Simulation summary

Within r²SCAN, tetragonal thorium bismuth nitride Th$_2$BiN$_2$ in I4/mmm (P = 1 GPa) is found to have a change in cell volume of -1.366 %.

trigonal Cd$_2$AsI in P3m1 was studied in AM05, where its single-crystal elastic constant C44 equals 3.08 GPa.

Within GGA-PBE, K5RbCl6 in C2/m, monoclinic (remark: doubtful: it includes the strain energy of another functional's geometry) is found to have a ΔE$_f$ of -1.99 eV/atom.

Within GGA-PBE, tetragonal strontium zirconium titanium oxide Sr$_2$ZrTiO$_6$ in I4/m is found to have an average volume per atom of 13.2 Å3/atom.

Within GGA-PBEsol, monoclinic Au$_4$PO$_4$Br in C2/m is found to have an a of 12.22 Å, a cell parameter along the c axis of 8.534 Å, a mass per unit volume of 9.813 g/cm³ and a lattice parameter β (conventional cell) of 117.3 degrees.

tetragonal platinum lead antimonide Pt$_6$PbSb in P4/mmm (-0.75% uniaxial deformation along [110]) was studied in GGA-PBEsol (remark: doubtful), where its electronic DOS in a window of about ±0.2 eV centered on the Fermi energy equals 0.583 states/eV per atom.

Within SevenNet-l3i5 (machine-learned potential), monoclinic scandium gallium aluminum nitride ScGa$_2$AlN$_4$ in Pm (uniaxial ε_[010] = +2%, ε$_⊥$ = 0) is found to have an energy relative to the unstrained structure of 4.155 meV/atom and a longitudinal stress in uniaxial tension (+) or compression (−) of 5.390 GPa.

Within r²SCAN, tetragonal magnesium lead zinc telluride MgPbZn$_2$Te$_4$ in P-4m2 is found to have a ΔE$_f$ of -0.56 eV/atom.

WMoO4 in P-6m2 was studied in optB88-vdW, where its single-crystal elastic constant C13 equals 21.77 GPa, its single-crystal elastic constant C33 equals 80.71 GPa and its single-crystal elastic constant C44 equals 16.67 GPa.

monoclinic ScGaSi$_2$O$_7$ in C2 was studied in DFT-LDA (remark: doubtful: it includes the strain energy of another functional's geometry), where its ΔE$_f$ equals -3.12 eV/atom.

LiNbO3-type MnTiO$_3$ (biaxially strained by +1.5% in the (0001) plane) was studied in MACE-MPA-0 (machine-learned potential), where its energy relative to the unstrained structure equals 5.285 meV/atom and its average of the two in-plane principal stresses (tension taken as positive) equals 4.860 GPa.

Within GGA-PBEsol, monoclinic BaHg$_2$Si$_2$Se$_7$ in Pc is found to have an average electron effective mass of 0.26 m0.

TiW in Cmmm was studied in PBE+SOC, where its N(E$_F$) equals 1.447 states/eV per atom and its average Fermi velocity equals 3.704 10⁵ m/s.

Within WC, L10 TiGa (biaxially strained by +0.8% in the (001) plane) is found to have an electronic DOS in a window of about ±0.2 eV centered on the Fermi energy of 0.694 states/eV per atom and an average Fermi velocity of 4.250 10⁵ m/s.

Within GGA-PBE, trigonal scandium lutetium aluminum oxide ScLuAl$_2$O$_6$ in P-3m1 is found to have a hole conductivity effective mass (directional harmonic mean) of 1.136 m0.

cubic W-Ni-Al compound WNi$_2$Al in Fm-3m was studied in r²SCAN, where its average volume per atom equals 12.6 Å3/atom.

Within r2SCAN+rVV10, monoclinic Ag-Pd-Sn compound Ag$_2$PdSn in Pm is found to have an average volume per atom of 17.5 Å3/atom.

Cs2PbO3 in Cmcm (+2% biaxial strain in the (001) plane) was studied in GGA-PBEsol, where its average electron effective mass equals 0.44 m0.

tetragonal tantalum titanium carbide Ta$_3$Ti$_2$C$_5$ in I4/mmm was studied in PET-MAD-S 1.6 (machine-learned potential), where its single-crystal elastic constant C44 equals 122.3 GPa, its Poisson's ratio (Voigt–Reuss–Hill average) equals 0.229, its polycrystalline longitudinal sound velocity equals 6.578 km s⁻¹, its transverse elastic wave velocity in the polycrystal equals 3.901 km s⁻¹ and its Debye temperature derived from elastic moduli equals 582.5 K.

trigonal WHfS$_3$Se in P3m1 was studied in PBE+D3(BJ), where its mass per unit volume equals 7.497 g/cm³, its mean nearest-neighbour distance equals 2.496 Å, its a equals 3.347 Å, its cell parameter along the c axis equals 12.27 Å and its ⟨d$_{NN}$⟩ (Hf site, 6-fold coordination) equals 2.564 Å.

WZrS2Te2 in P-6m2 was studied in PBE+D3(BJ), where its ΔE$_f$ equals -0.69 eV/atom.

Within r²SCAN, Sn3Ge2 in P4/mbm (+1% uniaxial strain along [110]) is found to have an electronic DOS in a window of about ±0.2 eV centered on the Fermi energy of 0.430 states/eV per atom, an energy relative to the unstrained structure of -0.109 meV/atom and a longitudinal stress in uniaxial tension (+) or compression (−) of 0.198 GPa.

orthorhombic magnesium cobalt oxide MgCo$_2$O$_4$ in Pmmn was studied in r²SCAN, where its Debye temperature derived from elastic moduli equals 520.0 K.

Within PBE+D3(BJ), trigonal Hf$_2$SSe$_2$Te in P3m1 (ε$_{biax}$ = +2.4% in the (0001) plane, all other strains zero) is found to have an electronic DOS in a window of about ±0.2 eV centered on the Fermi energy of 0.154 states/eV per atom, an energy relative to the unstrained structure of 9.017 meV/atom and an average of the two in-plane principal stresses (tension taken as positive) of 2.551 GPa.

Within GFN1-xTB (tight binding), a sheet of WMoS4 (+0.75% biaxial strain in its plane) is found to have a calculated minimum direct energy gap of 1.651 eV.

NbSi5C6 in P3m1 was studied in GFN1-xTB (tight binding), where its bulk elastic modulus equals 182 GPa.

HfTi5N6 in P-6m2 was studied in LDA (VWN), where its electronic DOS in a window of about ±0.4 eV centered on the Fermi energy equals 0.358 states/eV per atom.

Within GGA-PBEsol, Ca2Mg2OF6 in Pmmn (+2% biaxial strain in the (001) plane, other dimensions held) is found to have a calculated minimum direct energy gap of 4.436 eV.

rhombohedral ordered AlP$_{0.5}$As$_{0.5}$ in R3m was studied in SCAN, where its average electron effective mass equals 0.32 m0.

Within SevenNet-l3i5 (machine-learned potential), rhombohedral lithium tantalum niobium oxide Li$_2$TaNbO$_6$ in R-3 (-0.75% uniaxial deformation along [0001]) is found to have an average volume per atom of 11.0 Å3/atom.

rhombohedral NaAgClBr in R3m (biaxially strained by +2% in the (0001) plane) was studied in GGA-PBE, where its ε$_⊥$ (normal to the (0001) plane) equals -2.275 %.

Within PBE+D3, Se in P3121 (-2.25% biaxial strain in the (0001) plane) is found to have a calculated band-gap energy of 0.39 eV. In the lab, unstrained Se (P3121) shows a band gap of 1.8 eV (298 K).